r2SCAN+rVV10 gives TaTe2 (tantalum telluride) (Pa-3) an electronic DOS in a window of about ±0.4 eV centered on the Fermi energy of 1.144 states/eV per atom and a relative energy vs. the P63/mmc polymorph of 398.4 meV/atom.
HSE06+D3(BJ) gives Nb1 S4 Se4 W3 (P-6m2) ((0001)-plane biaxial strain: -2%) an electronic DOS in a window of about ±0.4 eV centered on the Fermi energy of 0.187 states/eV per atom.
PBEsol gives Ti2Hf2O7 (titanium hafnium oxide) (C2/m) (lattice parameters set to Lu2Hf2O7 values) an electronic DOS in a window of about ±0.4 eV centered on the Fermi energy of 0.488 states/eV per atom, a spin polarization near the Fermi level of 95.33 % and a largest single-site spin moment (m_max) of 0.883 μB.
PBEsol predicts that intermetallic Ag12NiIn3 (P4/mmm) has an electronic DOS in a window of about ±0.4 eV centered on the Fermi energy of 0.356 states/eV per atom.
PBEsol predicts that intermetallic VMnPt4Al2 (P4mm) has an electronic DOS in a window of about ±0.4 eV centered on the Fermi energy of 0.687 states/eV per atom and a largest single-site spin moment (m_max) of 3.603 μB.
MGGAC predicts that intermetallic HfNb11 (Immm) has an electronic DOS in a window of about ±0.4 eV centered on the Fermi energy of 1.363 states/eV per atom.
r²SCAN predicts that C3 Nb5 Se6 Ta1 (Cm) has an electronic DOS in a window of about ±0.4 eV centered on the Fermi energy of 0.238 states/eV per atom.
PBEsol predicts that Hf1 Se8 Si3 (C2/m) has an electronic DOS in a window of about ±0.4 eV centered on the Fermi energy of 0.252 states/eV per atom.
r²SCAN predicts that Ti5Se6Te4 (P-3m1) has an electronic DOS in a window of about ±0.4 eV centered on the Fermi energy of 0.421 states/eV per atom.
optB88-vdW gives NiPtGe4 (nickel platinum germanide) (P21212) an electronic DOS in a window of about ±0.4 eV centered on the Fermi energy of 0.416 states/eV per atom.
rVV10+SOC predicts that TaVB4 (tantalum vanadium boride) (Pmma) has an electronic DOS in a window of about ±0.4 eV centered on the Fermi energy of 0.413 states/eV per atom.
rVV10 gives TaS2 (Fmm2) (started as Fmm2) an electronic DOS in a window of about ±0.4 eV centered on the Fermi energy of 0.651 states/eV per atom.
BEEF-vdW predicts that Ti4GaC3 (titanium gallium carbide) (P63/mmc) has an electronic DOS in a window of about ±0.4 eV centered on the Fermi energy of 0.273 states/eV per atom.
r2SCAN-L gives Ge1 Sb2 Zr6 (P-62c) an electronic DOS in a window of about ±0.4 eV centered on the Fermi energy of 0.597 states/eV per atom.
TPSS predicts that Sc3SnN2 (P63/mmc) (at 6 GPa) has an electronic DOS in a window of about ±0.4 eV centered on the Fermi energy of 0.239 states/eV per atom.
HSE06 predicts that Ag2 Au1 Ga6 Ni3 Pd3 (R3) has an electronic DOS in a window of about ±0.4 eV centered on the Fermi energy of 0.364 states/eV per atom.